{"compound": "PdSe5", "space_group": "C2/m", "method": "TM", "remark": "doubtful: it relaxed to a cell whose proportions differ from the given one's by over 8%", "calculated energy band gap [eV]": 0.05}
{"compound": "SnMo2S2Se4", "space_group": "P3m1", "method": "OFR2", "calculated energy band gap [eV]": 0.00}
{"compound": "Zn2SnSiP4", "space_group": "I-4", "method": "LDA", "calculated energy band gap [eV]": 1.03}
{"compound": "TlCdCrBr₆", "space_group": "P312, trigonal", "method": "r2SCAN", "calculated energy band gap [eV]": 1.88}
{"compound": "AlIn₂Se₃", "space_group": "P1, triclinic", "system": "[010] axis strained uniaxially by +1.2%", "method": "rev-vdW-DF2", "calculated energy band gap [eV]": 0.61}
{"compound": "MnCo₃Ga₂", "space_group": "P3̄m1, trigonal", "method": "PBEsol+SOC", "calculated energy band gap [eV]": 0.00}
{"compound": "Na₃Ag₃As₂", "space_group": "R3̄m, rhombohedral", "system": "+3.6% [11̄00] uniaxial strain, lateral dimensions fixed", "method": "HSE06", "calculated energy band gap [eV]": 0.88}
{"compound": "BaCa₃Au₆Cu₂", "space_group": "R3m, rhombohedral", "method": "HSE06", "calculated energy band gap [eV]": 0.00}
{"compound": "C₃BrN", "space_group": "P2₁/m, monoclinic", "system": "at 8 gigapascals", "method": "HSE06+D3", "calculated energy band gap [eV]": 3.71}
{"compound": "Lu5Se4S", "space_group": "I4/mmm", "system": "-2% biaxial strain in the (001) plane", "method": "PBEsol", "calculated energy band gap [eV]": 0.00}
{"compound": "TiPtNiZn", "space_group": "I-4m2", "method": "HSE06", "calculated energy band gap [eV]": 0.00}
{"compound": "Co₆Fe₃Al₂In", "space_group": "Immm, orthorhombic", "system": "-2.25% [100] uniaxial strain, lateral dimensions fixed", "method": "HSE06", "calculated energy band gap [eV]": 0.00}
{"compound": "AlB₂N₃", "space_group": "P6₃/m, hexagonal", "method": "evGW0@r2SCAN", "calculated energy band gap [eV]": 4.63}
{"compound": "V₄Zr", "space_group": "I4/m, tetragonal", "method": "WC", "calculated energy band gap [eV]": 0.00}
{"compound": "Sn₄Cd₃PbSe₂Te₆", "space_group": "Pm, monoclinic", "method": "HSE06", "calculated energy band gap [eV]": 0.00}
{"compound": "Rb₂Na₃Br₅", "space_group": "C2/m, monoclinic", "system": "+1% [001] uniaxial strain, lateral dimensions fixed", "method": "WC", "calculated energy band gap [eV]": 3.99}